First-principles data

Compound & Case & Functional & Remark & Cumulative average reaction energy up to this coverage, starting from zero [eV] \\
\hline
Cl-covered cubic TaN(100) at a coverage of 10.4 Cl atoms/nm², starting from the clean surface & reaction Cl(g) → Cl(surface), 0.77 nm² cell & RPBE//r2SCAN+rVV10 & not checked against measurements; a rebuilt layer, which a real surface needn't reach; r2SCAN+rVV10's magnetism here may be an artefact; the slab may be too thin; the starting surface has a lower form & -3.19 \\
initially bare amorphous Al$_{2}$O$_{3}$ surface at an adsorbed HCl coverage of 14.4 nm⁻² & reaction HCl(g) → HCl(surface, split or whole), 1.11 nm² cell & RPA@PBEsol//r2SCAN+rVV10 & not checked against measurements; a rebuilt layer, which a real surface needn't reach; one patch of a glass that a learned potential made & -0.67 \\
rearranged form of amorphous Si3N4 with F and NH, after replacing 2.6 N per nm² by 3 F each & reaction N(surface) + 3/2 F2(g) → 3 F(surface) + 1/2 N2(g), 1.16 nm² cell & HSE06//r2SCAN+rVV10 & not checked against measurements; a rebuilt layer, which a real surface needn't reach; its edge-sharing tetrahedra may be unusually reactive; one patch of a glass that a learned potential made & -11.43 \\
clean Cu(111) surface after uptake of 9.1 Br atoms/nm² & reaction Br(g) → Br(surface), 0.66 nm² cell & r2SCAN+rVV10 & this method missed its lab check; a rebuilt layer, which a real surface needn't reach & -2.76 \\